Computed values

Within DFT-r2SCAN, monoclinic PdIn3Sn [C2/m, monoclinic] is found to have a reflectivity at 450 nm of 75 %, a reflectivity at 550 nm of 76 %, a reflectivity at 633 nm of 75 % and a reflectivity at 650 nm of 76 %.
monoclinic La6SnSe3S2 [C2/m, monoclinic] was studied in r2SCAN+rVV10, where its reflectivity at 450 nm equals 25 %, its reflectivity at 550 nm equals 28 %, its reflectivity at 633 nm equals 30 % and its reflectivity at 650 nm equals 31 %.
Sc4IrIn3 [P4/mmm] was studied in DFT-r2SCAN, where its reflectivity at 450 nm equals 47 %, its reflectivity at 550 nm equals 49 %, its reflectivity at 633 nm equals 48 % and its reflectivity at 650 nm equals 48 %.
Within DFT-r2SCAN, tetragonal MgZr3Pd12 [P4/mmm, tetragonal] is found to have a reflectivity at 450 nm of 64 %, a reflectivity at 550 nm of 64 %, a reflectivity at 633 nm of 61 % and a reflectivity at 650 nm of 60 %.
Within r2SCAN+rVV10, orthorhombic La3Bi2Se [Immm, orthorhombic] is found to have a reflectivity at 450 nm of 36 %, a reflectivity at 550 nm of 34 %, a reflectivity at 633 nm of 34 % and a reflectivity at 650 nm of 34 %.
Within DFT-r2SCAN, tetragonal MgGa6Sn [P4/mmm, tetragonal] is found to have a reflectivity at 450 nm of 90 %, a reflectivity at 550 nm of 90 %, a reflectivity at 633 nm of 89 % and a reflectivity at 650 nm of 89 %.
Within DFT-r2SCAN, ScAg8 [I4/mmm] is found to have a reflectivity at 450 nm of 66 %, a reflectivity at 550 nm of 48 %, a reflectivity at 633 nm of 66 % and a reflectivity at 650 nm of 69 %.
Within DFT-r2SCAN, orthorhombic Ca2In3 [Fdd2, orthorhombic] is found to have a reflectivity at 450 nm of 55 %, a reflectivity at 550 nm of 68 %, a reflectivity at 633 nm of 70 % and a reflectivity at 650 nm of 70 %.
Within DFT-r2SCAN, cubic La6In2CO [Fm-3m, cubic] is found to have a reflectivity at 450 nm of 48 %, a reflectivity at 550 nm of 48 %, a reflectivity at 633 nm of 57 % and a reflectivity at 650 nm of 57 %.
Within DFT-r2SCAN, tetragonal Ta2NbPt [P4_2/mmc, tetragonal] is found to have a reflectivity at 450 nm of 68 %, a reflectivity at 550 nm of 63 %, a reflectivity at 633 nm of 62 % and a reflectivity at 650 nm of 62 %.
orthorhombic Y6AuIn5 [Cmmm, orthorhombic] was studied in DFT-r2SCAN, where its reflectivity at 450 nm equals 57 %, its reflectivity at 550 nm equals 56 %, its reflectivity at 633 nm equals 58 % and its reflectivity at 650 nm equals 58 %.
tetragonal TaMo4Si3 [I4/mcm, tetragonal] was studied in DFT-r2SCAN, where its reflectivity at 450 nm equals 48 %, its reflectivity at 550 nm equals 54 %, its reflectivity at 633 nm equals 56 % and its reflectivity at 650 nm equals 56 %.